DFT results

Calculations on ordered Mg$_{0.5}$Cd$_{0.5}$Ga$_2$O$_4$ (space group No. 216) (+2% uniaxial deformation along [110], cell otherwise fixed) with PBEsol yield a strain energy of 3.455 meV per atom and a uniaxial normal stress (compression negative) of 5.363 GPa. Calculations on ordered PbGe$_{0.5}$Si$_{0.5}$ (space group No. 160) with PBE yield an atomic volume of 29.2 Å3/atom. With PBE, we obtain for ordered InP$_{0.8}$Sb$_{0.1}$As$_{0.1}$ (space group No. 6) an average nearest-neighbor distance at the 4-coordinate In site of 2.623 Å. Calculations on WC-type molybdenum monocarbide with PET-OMat-S (machine-learned potential) yield an atomic volume of 10.4 Å3/atom. Calculations on ordered Sc$_{0.25}$Ga$_{0.75}$N (space group No. 187) with LDA yield an atomic volume of 11.4 Å3/atom. Calculations on Hf1 N3 Ta2 (space group No. 10) with r2SCAN yield an average nearest-neighbor distance at the 6-coordinate Ta site of 2.220 Å. With WC, we obtain for ordered AlP$_{0.75}$Sb$_{0.25}$ (space group No. 8) (strained +3.6% in shear between [010] and [001]) a harmonic average of the effective mass of holes over crystal directions of 0.277 mₑ, a strain energy of 4.008 meV per atom and a shear stress component of 1.570 GPa. With LDA, we obtain for FeSeO4 (space group Cmcm) (remark: not the ground state) a DOS within ~0.4 eV of E$_F$ of 0.473 states/eV per atom, a spin polarization around the Fermi energy of -69.79 % and a maximum local spin moment of 1.639 μ_B. Calculations on Nb2 Rh4 Ta1 Ti1 (space group No. 38) with PBEsol yield an atomic volume of 15.2 Å3/atom. With PBE+U, we obtain for Ni2B2O5 (space group P-1) a magnetic moment of 0.22 Bohr magnetons per atom. With PET-OMat-S (machine-learned potential), we obtain for ordered In$_{0.75}$Ga$_{0.25}$P$_{0.25}$Sb$_{0.5}$As$_{0.25}$ (space group No. 25) (-3% uniaxial strain parallel to [001]) a strain energy of 3.868 meV per atom and a uniaxial normal stress (compression negative) of -1.301 GPa. Calculations on Pb1 Se4 Sn1 Zn1 (space group No. 82) with rev-vdW-DF2 yield a computed band gap of 0.60 eV. With LDA, we obtain for In1 N2 Y1 (space group No. 115) a m$_e$* of 0.22 mₑ. Calculations on Mo1 S3 Se1 Ti1 (space group No. 156) with GFN1-xTB (tight binding) (remark: doubtful: it relaxed to a cell whose proportions differ from the given one's by over 8%) yield an atomic volume of 18.1 Å3/atom. Calculations on Cs2LiFeF6 (space group P-3m1) with HSEsol yield a maximum local spin moment of 4.313 μ_B. With r2SCAN, we obtain for Ga1 In2 N4 Y1 (space group No. 6) (6 GPa) a lattice constant a of 5.417 Å, a b of 3.473 Å, a cell parameter along the c axis of 6.150 Å, a density ρ of 6.378 g/cm^3, an average nearest-neighbor distance of 2.046 Å and a shortest Y–neighbor distance in the first coordination shell of 2.190 Å.